Computed values

PBE gives the neutral Sn_S defect in a sheet of tin disulfide (36-site supercell) (remark: doubtful) an EA of 4.94 eV. PBEsol+D3(BJ) predicts that a two-dimensional crystal of trigonal beryllium chloride (space group P-3m1, trigonal) (layer count 1) has an EA of 1.72 eV.